1. Sr2CaGa2Ge2 in Immm, neutral Ca-on-Sr antisite, 35-atom cell, from the pure elements: vdW-DF (remark: doubtful: it includes the strain energy of another functional's geometry) E_f -0.06 eV
2. Y4Ni2InSn4 in P-1, neutral interstitial In, 33-atom supercell, elemental reference states: PBEsol E_f 1.36 eV
3. YAuSi in Pnma, neutral Si on the Au site, 24-atom supercell, elemental reference states: PBEsol E_f 0.74 eV
4. HfPdSi in Pnma, neutral Al interstitial, 24-atom supercell, elemental reference states: SevenNet-l3i5 (machine-learned potential) E_f 3.51 eV
5. Ca2PdNi3As4 in P-4m2, neutral Ni vacancy (4-fold site), 30-atom cell, from the pure elements: r²SCAN E_f 0.39 eV
6. Ge4Bi3InTe10 in Pm, neutral Ge vacancy (site 3 of 4), 36-atom supercell, elemental reference states: LDA E_f 1.08 eV
7. RhGaSe3, neutral Rh vacancy in a sheet, 20-atom cell, from the pure elements: HSE06 (remark: doubtful: it includes the strain energy of another functional's geometry) E_f 3.34 eV
8. In2Ga2PSb3 in R-3m, neutral Ga-on-Sb antisite (next to 6 Ga), 32-atom cell, from the pure elements: LDA (remark: doubtful: it includes the strain energy of another functional's geometry) E_f 0.16 eV
9. ScHfZr6 in Amm2, neutral Hf vacancy, 32-atom supercell, elemental reference states: r²SCAN E_f 2.63 eV
10. SrMg7Al5 in Cm, neutral Al on the Mg site (next to 4 Al, 9 Mg and 1 Sr), 26-atom supercell, elemental reference states: MACE-MPA-0 (machine-learned potential) E_f 0.15 eV
11. RbSO2H in C2/m, neutral Rb vacancy (10-fold site), 40-atom supercell, elemental reference states: r2SCAN+rVV10 (remark: doubtful: the cell isn't fully relaxed) E_f 5.15 eV
12. Mg2HgZn2Te5 in Imm2, neutral Hg interstitial, 30-atom cell, from the pure elements: r²SCAN E_f 1.48 eV